First-principles data

At the r2SCAN level, TaNiAl (Pnma) shows a magnetic moment of 0.0 μ_B/atom.